Computed values

1. ordered Ge0.5Si0.5O2 (Cmmm), temperature: 300, mass of: Si, mass: 72.6: Boltzmann equation in the hybrid HSE06, with Si's mass set to 72.6 mean lattice thermal conductivity at 300 K by the Boltzmann equation in HSE06, with one element's mass changed 50.90 W/(m K), lattice thermal conductivity in its best direction at 300 K by the Boltzmann equation in HSE06, with one element's mass changed 66.86 W/(m K), lattice thermal conductivity in its worst direction at 300 K by the Boltzmann equation in HSE06, with one element's mass changed 39.05 W/(m K), ratio of the best direction's lattice thermal conductivity to the worst's at 300 K by the Boltzmann equation in HSE06, with one element's mass changed 1.71, mean lattice thermal conductivity with one isotope of each element at 300 K by the Boltzmann equation in HSE06, with one element's mass changed 52.82 W/(m K), mean width of the phonons, as a share of their frequency, at 300 K by the Boltzmann equation in HSE06, with one element's mass changed 0.77 %
2. Ge2As2Se (Cmc21), temperature: 600, bands: hse06, carriers: electrons, doping: 19: AMSET without the carriers' screening of phonons (r²SCAN's bands fitted to HSE06's, with spin-orbit coupling) mobility of electrons at 600 K by AMSET 121 cm²/(V s), mobility of electrons at 600 K by AMSET along the second-best axis 78 cm²/(V s), share of polar phonons in the pure crystal's scattering of electrons at 600 K 90 %, rate at which polar phonons scatter electrons in the pure crystal at 600 K 35.5 per ps, mobility with 10¹⁹ electrons per cm³ at 600 K by AMSET 90 cm²/(V s), conductivity with 10¹⁹ electrons per cm³ at 600 K by AMSET 144 S/cm
3. PaTe3 (P2_1/m): vdW-DF3-opt2 volume 31.5 Å³ per atom
4. CsHg2F6 (Fm-3m): r²SCAN, from the Fermi surface mean plasma frequency 2.82 eV
5. Y3ONS2 (R3m): DFT-HSE06 calculated band gap 2.22 eV
6. Tb3PS2 (Immm): DFT-PBEsol shear modulus 59 GPa, Young's modulus 148 GPa
7. AlSi4C4N (R3m), temperature: 300: DFT-r2SCAN lattice thermal conductivity in its best direction at 300 K by the Boltzmann equation in r2SCAN 332.36 W/(m K), mean lattice thermal conductivity with one isotope of each element at 300 K by the Boltzmann equation in r2SCAN 305.40 W/(m K), share of the heat-carrying phonons' scattering that is by four-phonon collisions at 300 K by the Boltzmann equation in r2SCAN 1.3 %, free path beyond which half of the heat is carried at 300 K by the Boltzmann equation in r2SCAN 488.1 nm, lattice thermal conductivity along a at 300 K by the Boltzmann equation in r2SCAN 332.36 W/(m K), lattice thermal conductivity along b at 300 K by the Boltzmann equation in r2SCAN 332.36 W/(m K)
8. Mg7Ti9N16 (R-3m): DFT-r2SCAN resistivity times mean free path 30.0 10⁻¹⁶ Ω m², resistivity times mean free path, along the best axis 23.7 10⁻¹⁶ Ω m², resistivity times mean free path, along the worst axis 64.2 10⁻¹⁶ Ω m², spin polarisation of the current, negative for the minority spin 0.00 %
9. orthorhombic perovskite FeTiO3: r²SCAN+U bulk modulus 216 GPa [expt.: FeTiO3 (ilmenite, R-3): bulk modulus = 170 GPa]
10. Cu5S2Cl3 (C2), (101) surface: DFT-PBEsol surface energy 0.20 J/m²
11. HfPo7O16 (C2/c): DFT-r2SCAN bulk modulus 48 GPa
12. TlCaF3 (R3c): DFT-HSE06 calculated least direct gap 5.65 eV